Computed values

## La2RhCu2 (C2/m, monoclinic)
DFT (r2SCAN) results
plasma energy: 2.71 eV
root-mean-square Fermi velocity: 3.07 ×10⁵ m/s
resistivity–mean free path product (ρλ): 22.2 ×10⁻¹⁶ Ω m²
ħω_p,min: 2.36 eV
ħω_p (max): 3.07 eV
electrical resistivity times electron mean free path (ρ·λ) for transport along the best axis: 18.7 ×10⁻¹⁶ Ω m²